## Th diffusion along the symmetrical [1-10] tilt boundary (Σ = 3, (112) boundary plane) in face-centred cubic Ir
DFT (r2SCAN) results
remark: this method missed its lab check
ΔE$_{seg}$ (reference: most stable solute site in bulk Ir, negative = segregation favored): -2.19 eV